First-principles data

Compound  Space group  Theory  E_f [eV/atom]
Sr₂Sc₂O₅  P4/mmm, no. 123  GGA-PBEsol  -3.22
ScInAu2O6  P2/m  r²SCAN  -1.47